First-principles data

crystal, symmetry, theory, result
K₅LiO₂Po, #123, r2SCAN meta-GGA, density 2.780 g cm⁻³; mean nearest-neighbour (NN) spacing 2.513 Å; a-axis length 5.343 Å; lattice parameter c 9.279 Å; Li-site bond length averaged over the 2 nearest neighbours 1.771 Å
α-SnS, #62, HSE06 hybrid DFT, frequency of the lowest Γ-point optical mode (negative values denote imaginary frequencies) 38.27 cm^-1